First-principles data

cubic silicon (Si) (No. 227), interstitial As at the 90° Shockley partial, Burgers vector 1/6⟨112⟩, line along ⟨110⟩, glide plane (111), core structure: glide set, with the single-period reconstruction, one defect per 15.4 Å of line by HSE06 on r2SCAN geometries (remark: the same calculation in r2SCAN missed its lab check; the clean core has a lower form, which was corrected for) => Eb to the dislocation (Eb > 0 attractive), EF − E_VBM = 0.1 eV 1.90 eV, Eb to the dislocation (Eb > 0 attractive), EF − E_VBM = 0.98 eV 2.65 eV